Formula & Space group & Theory & V/N [Å3/atom] \\
\hline
BC$_3$CoSc$_3$ & Cm, no. 8 & PET-OMat-S (machine-learned potential) & 12 \\